## CaPt2Zn2 in No. 139
r2SCAN results
ρλ along the worst axis: 43.7 ×10⁻¹⁶ Ω m²